DFT results

r2SCAN+SOC predicts that neutral Hf on the Au site (HfAu) in Al3Au2RhZrHf2 [Amm2] (36-site supercell) has a density of states within about 0.4 eV of the Fermi level of 0.518 states/eV per atom.
r2SCAN+rVV10 gives a neutral vacancy on the Ba sublattice (VBa) in FeHfBa2O6 [Fm-3m] (30-atom supercell, referenced to the pure elements) (remark: doubtful: it includes the strain energy of another functional's geometry) a formation energy of 9.02 eV.
mBJ gives V substituting for Zn in ZnTe [F-43m] (25% V) a net spin moment of the cell of 3 μB and a largest spin moment on one atom of 2.462 μB.
DD-RSH-CAM gives a Sb substitutional on S (SbS) (site 2 of 2) in InSc3S6 [R3] (site fraction 1/24) a calculated widest gap near the Fermi level of 1.472 eV, a calculated gap between filled and empty levels of 1.472 eV, a net spin moment of the cell of 1 μB and a largest spin moment on one atom of 0.473 μB.
HSE06 gives the (001) surface of BiAsS3 [Pnma] (19.5 Å film) a mean distance to the nearest neighbour of 2.418 Å, a distance between the film's outermost nuclei of 18.57 Å and a shortest distance between two atoms of 2.275 Å.
r2SCAN+rVV10 gives the (100) surface of Co3Ni [Pmmn] (11.9 Å film) a density of states within about 0.2 eV of the Fermi level of 0.736 states/eV per atom, a spin polarisation near the Fermi level of -60.21 % and a largest spin moment on one atom of 1.983 μB.
v2-sregTM gives Sb substituting for Si (3-fold site) in La2CuSi2 [C2/m] (1 in 12) a density of states within about 0.4 eV of the Fermi level of 0.615 states/eV per atom.
PBEsol gives a MoV(110) slab [Pm-3m] (10.7 Å thick film) a work function of 4.67 eV.